Task: estimate the r2SCAN result for Os diffusion via vacancies in Ti5Si3 in P63/mcm (substituting for Ti, as a complex with a vacant Ti site).
Answer: magnetic moment of Os in the lowest-energy state 0.02 Bohr magnetons, ΔV_rel (ground state) -12.7 Å³, shortest Os–Si interatomic distance in the most stable configuration 2.50 Å and shortest Os–Ti interatomic distance in the most stable configuration 2.56 Å

Q: What does LAK ΔSCF on r2SCAN geometries give for an O atom (neighbours Zn at 1.97 Å (which has 4 O), Ga at 1.99 Å (4 O), Zn at 2.02 Å (4 O), Zn at 2.03 Å (4 O); 3.78 Å from the defect) at an O vacancy with one H 4.0 Å away (charge -1; as H on metal; the missing O was bonded to 1 Ga and 2 Zn; the metals nearest to the vacant site are Zn at 1.4 Å, Zn at 1.7 Å, Ga at 2.1 Å, Ga at 3.1 Å and Zn at 3.2 Å) in a-Ga-Zn-O (cation ratio Ga:Zn = 1:2) (remark: not checked against measurements; a learned potential made the glass; metals trap two of the electrons, and in HSE06 such forms are almost never as stable as charge +1; without the cell's charged background, about 0.2 eV higher per unit of positive charge)?
A: The oxygen 1s core-level binding energy minus its mean value in the film without defects is -0.05 eV.

Task: estimate the one-shot HSE06 on r2SCAN+rVV10 orbitals and geometries result for a freestanding (010)-oriented nonpolar Pbcn ZrO2 thin film with a thickness of 6 cation layers (indexed with a = 5.0 Å, b = 5.6 Å, c = 5.2 Å, no adsorbates) (remark: not checked against measurements; the Pbcn crystal isn't quite a minimum; it may have no barrier to the lower form; only metastable).
Answer: E_surf (mean of both faces) 2.43 J m⁻² and energy measured from that of the bulk P21/c monoclinic structure 767.9 meV per cation

Task: estimate the HSE06 result for Cd on the Sn site in cassiterite (SnO2) (net spin moment: 3 μB for charge +1, 2 μB for charge 0, metastable defect configuration for charge 0) (remark: such barriers missed their lab check, and real ones can be far lower).
Answer: nonradiative electron capture barrier in the Marcus approximation, charge state +1 before capture 1.17 eV, classical hole capture barrier at charge 0 from the configuration coordinate diagram 0.00 eV and Eb (Marcus), hole capture, q = 0 0.00 eV

Q: What does r2SCAN give for Er on the Al site in Al7BN8 in Cm (chemically ordered alloy, 4b site, 4 N neighbors, mean bond length 1.90 Å) (remark: this charge state isn't settled)?
A: The nearest-neighbor Er-N distance (charge state +3) is 2.13 Å, the distance of the Er atom from the lattice site, charge +3 is 0.33 Å, the nearest-neighbor Er-N distance (charge state -2) is 2.16 Å and the distance of the Er atom from the lattice site, charge -2 is 0.17 Å.

Task: estimate the r2SCAN result for an O atom (neighbours Ga at 1.88 Å (which has 4 O), Ga at 1.92 Å (4 O), Ga at 1.95 Å (5 O); 2.45 Å from the defect) at an O vacancy holding one H (charge -1; as H on metal; the missing O was bonded to 2 Ga and 1 Zn; nearest metals Ga at 1.3 Å, Ga at 1.7 Å, Zn at 2.1 Å, Ga at 3.0 Å and Ga at 3.5 Å) in amorphous 1:4:1 indium-gallium-zinc oxide (remark: such values missed their lab check; a learned potential made the glass; metals trap two of the electrons, and in HSE06 such forms are almost never as stable as charge +1).
Answer: ¹⁷O NMR quadrupolar coupling parameter C_Q 5.91 MHz and EFG asymmetry parameter η 0.35

Q: What does RPBE give for a 6-atom aluminum nucleus on the clean RuAl(110) surface (no reaction with the surface) (remark: the same calculation in r2SCAN+rVV10 missed its lab check; a larger cell may hold a lower, longer shape)?
A: The E_upright/heaped − E_flat is 0.98 eV.

Q: What does HSE06 ΔSCF on r2SCAN+rVV10 geometries give for an F atom (bonded to Mo; one of 6 alike) of intact adsorbed MoF6 on bare InP(110) (coverage 0.68 per nm²) (remark: its lab check passed, but had no case like this; less sure, as electrons probably drifted into a level that the hole pulls down)?
A: The BE(F 1s) relative to E_vac of the surface prior to adsorption (single-line experimental calibration) is 689.36 eV.

Task: estimate the collision-limit rate theory on ωB97M-V//ωB97X-D3(BJ) result for the gas-phase protolysis Co(acac)2 + (CH3)3CNH2 → Co((CH3)3CNH)(acac) + Hacac (Hacac: acetylacetone (enol), acac: acetylacetonate) (remark: this method missed its lab check on rates; no saddle was found, and the real rate may be far lower).
Answer: log₁₀ of an upper limit to the reaction efficiency per collision at 100 °C in the high-pressure limit -19.8, log₁₀ of an upper limit to the reaction efficiency per collision at 200 °C in the high-pressure limit -15.4, log₁₀ of an upper limit to the reaction efficiency per collision at 300 °C in the high-pressure limit -12.5 and log₁₀ of an upper limit to the reaction efficiency per collision at 400 °C in the high-pressure limit -10.5

Task: estimate the r2SCAN result for the polar Pca2₁ phase of Hf0.75Zr0.25O2 with 3.12 cat.% Ba and compensating vacancies on 1.56% of O sites (fully relaxed at zero stress, one Hf23Zr8BaO63 special quasirandom structure, uniform switching path that exchanges the polar and spacer layers) (remark: the same calculation in r2SCAN+rVV10 missed its lab check; another path to the same state is lower; real films switch at far lower fields).
Answer: ideal coercive field from the steepest point of the switching energy profile, forward 12.4 MV/cm and intrinsic coercive field for backward switching, from the steepest slope of the energy path 11.1 MV/cm

Q: What does HSE06 (partly with r2SCAN force constants) + T-matrix give for Li on the C site in 3C-SiC in F-43m (charge state +3, Li relaxed off-center, resembling an interstitial–vacancy pair) (remark: not checked against measurements; the defect's scattering is probably a little low; a charged defect's resonance can depend on the cell's size; from a small supercell, whose images affect the defect strongly)?
A: The minimum resonant phonon-scattering frequency, sharp or broad, from the phase shifts δ(ω) is 5.5 THz.

Q: What does r2SCAN+rVV10//rev-vdW-DF2 give for SiH3N(CH3)2/N(CH3)2-covered δ-Ni2Si(100) (b < a < c, Ni-terminated, 3.8 N(CH3)2/nm²) (surface cell area 1.05 nm²) (remark: the same calculation in rev-vdW-DF2 missed its lab check on clean surfaces; the surface itself rearranges; the layer rearranges into a higher form than its reference, and a lower one may exist)?
A: The adsorption energy E_ads (negative = bound) is -1.77 eV.

Q: What does PBEsol ΔSCF on r2SCAN+rVV10 geometries give for an N atom (in C4H13N2Si; bonded to 2 C and Si; accepting an H bond from N; one of 2 alike) of the adsorbed product of the step N-H* + SiH(NMe2)3 → N-SiH(NMe2)2* + HNMe2 on AlN(10-10) surface with every topmost Al capped by one NH2 and every topmost N by one H (adsorbate coverage of 1.08 per nm²) (remark: not checked against measurements; the product may have lower forms)?
A: The ΔEB(N 1s) relative to gas-phase 3DMAS (N bound to 2 C and Si) is -1.17 eV.

Q: What does HSE06 on r2SCAN geometries give for an In atom (neighbours O at 2.08, 2.11, 2.16, 2.40 and 2.60 Å; H at 1.80 Å; nearest metal Zn at 3.05 Å; 1.8 Å from the defect) at interstitial H (charge -1; as H on metal; nearest metals In at 1.8 Å, Zn at 1.9 Å, Ga at 2.3 Å, In at 2.6 Å and In at 3.5 Å) in amorphous In-Ga-Zn oxide (In:Ga:Zn = 2:3:1) (remark: such values missed their lab check, which had only other elements; a learned potential made the glass; usually not the lowest form at this charge; includes a lasting rearrangement of the glass)?
A: The C_Q (e²qQ/h) of ¹¹⁵In is -319 MHz and the EFG asymmetry parameter η is 0.76.

Task: estimate the HSE06 result for a Ga dangling bond (backed by two As and one O) with Ge in place of the Ga near the interface of Al2O3 on cation-terminated In0.5Ga0.5As(001) (bottom cation-terminated (001) In0.5Ga0.5As/Al2O3 interface #2, site 0.3 Å into In0.5Ga0.5As) (remark: one site in one model; one charge is only metastable; this method missed its lab check).
Answer: Fermi level position above the In0.5Ga0.5As VBM where the stable charge state changes between 0 and -1 1.95 eV

Task: estimate the r2SCAN+rVV10 result for the band of the Hf-O stretch of OH bonded to Hf (mixed with the bend of OH bonded to Hf; the 3rd highest in wavenumber of 3 such; 2 modes per cell) at the reacting site before the step Hf-O-H* + SiCl4 → Hf-O-SiCl3* + HCl (earlier: HfCl4 binds at O-H and loses Cl as HCl, then H2O replaces the grafted group's Cl with OH, releasing HCl (three times)) on hydroxylated α-cristobalite SiO2(101) (single silanols, 4.9 OH/nm²) (cell area 1.6 nm²) (remark: such values missed their lab check in r2SCAN+rVV10).
Answer: ν̃_harm of the band's lowest-wavenumber component 536 cm^-1, ν̃_harm of the band's highest-wavenumber component 552 cm^-1, harmonic wavenumber for polarization perpendicular to the surface 538 cm^-1 and harmonic frequency for in-plane polarization 546 cm^-1

Task: estimate the r2SCAN+rVV10 result for the band of the N-H stretch of hydrogen-bonded NH2 bonded to Si (one mode per cell) at the reacting site before the step N-HfCl(NH2)2* + NH3 → N-Hf(NH2)3* + HCl (earlier: HfCl4 binds at N-H and loses Cl as HCl, then NH3 replaces the grafted group's Cl with NH2, releasing HCl (twice)) on β-Si3N4(0001) surface terminated with 6.0 NH2 and 6.0 NH per nm² (cell area 1.5 nm²).
Answer: mean length of the bonds involved in the stretch 1.025 Å, bond-projected interatomic force constant in Cartesian coordinates 36.8 eV/Å² and hydrogen-bonding distance r(H···N) 2.13 Å

Q: What does LDA give for Mn substituting for Ti at the (113) twin boundary in C54 TiSi2 (1.4 solute atoms per nm², with a the shortest axis and c the longest) (remark: the functionals differ on the solute's moment)?
A: The magnetic moment of the Mn solute is 0.00 Bohr magnetons.

Task: estimate the r2SCAN on r2SCAN+rVV10 geometries result for the adsorbed product of the step O-H* + AlCl3 → O-AlCl2* + HCl on amorphous HfO2 with 6.7 OH groups/nm² (adsorbate coverage of 0.84 per nm²) (remark: one small patch, and a learned potential made the glass; the product may have lower forms).
Answer: adsorbate-induced VL shift vs. the surface before adsorption 0.95 eV

Q: What does r2SCAN+rVV10 give for polar orthorhombic (Pca21) HfO2 with La on 12.5% of the cation sites and compensating vacancies on 3.12% of the O sites ((001) film at -2% biaxial strain, one quasi-random Hf28La4O62 cell, uniform polarization reversal with oxygen crossing the cation planes, through Pbcm) (remark: not checked against measurements; the polar phase is strongly distorted)?
A: The ferroelectric switching barrier is 186.1 meV per formula unit, the ΔE(reversed − initial), same dopant site occupancy is 76.0 meV per formula unit and the ½ΔP on switching, c-axis component is 77.8 μC cm⁻².

Q: What does spin-polarized r2SCAN+rVV10 on geometries relaxed without spin give for a short-circuited RuAl(110)/Hf0.5Zr0.5O2(001)/RuAl(110) capacitor with a ferroelectric Pca2_1 film (8 cation planes thick, ordered alloy, CsCl-type RuAl strained to fit the film, abrupt single-domain model, polarization counted from cubic fluorite, with 1/2 O added and 1/2 H added for each outermost cation at its top interface, polarized away from the top interface) (remark: the same calculation in HSE06 missed its lab check)?
A: The n-type SBH (polarization away from the interface) is 1.62 eV, the electron Schottky barrier height with polarization pointing toward the interface is 1.71 eV, the hole Schottky barrier height with polarization pointing away from the interface is 3.00 eV and the hole injection barrier at the electrode to which the polarization points is 2.91 eV.

Task: estimate the r2SCAN on HSE06 geometries result for B on Ga's site next to Mn on Ga's site in wurtzite GaN in P63mc (charge -1, spin 5/2, about C1 symmetry, nucleus: Ga with 4 N at 1.91 to 1.96 Å, 3.25 Å from the atom with the most spin).
Answer: ⁶⁹Ga quadrupole coupling constant -11.9 MHz and Voronoi spin population of the atom 0.010 electrons

Q: What does PBE0-D3(BJ)//ωB97X-D3(BJ) give for gaseous Ir(iPr-amd)(C2H4) (name: (N,N'-diisopropylacetamidinato)(ethylene)iridium) (remark: not checked against measurements)?
A: The ionization energy without geometry relaxation is 6.17 eV, the adiabatic ionization potential is 5.97 eV, the electron affinity E(optimized neutral) − E(optimized anion) is 1.03 eV and the anion VDE is 1.57 eV.

Task: estimate the transition-state theory on HSE06-D3(BJ)//r2SCAN+rVV10 result for the reaction SiH3* → SiH2* + H* (decomposition of an adsorbed fragment; the group's H moves to a surface Si atom that is three or more bonds from its site) at the two atoms of one dimer (Si-SiH3 and Si-H) on Si(001)-2×1 surface with a single subsurface Ge atom beneath the reactive site, otherwise clean (2.36 nm² surface cell) (remark: r2SCAN+rVV10 missed its lab check on barriers; a bare dimer is flat rather than buckled in some state; a spin crossing wasn't calculated; a structure isn't fully relaxed).
Answer: log10 k (k in s⁻¹) at 400 °C 5.4, log10 k (k in s⁻¹) at 600 °C 7.1, log10 k (k in s⁻¹) at 800 °C 8.1 and log10 k (k in s⁻¹) at 1000 °C 8.8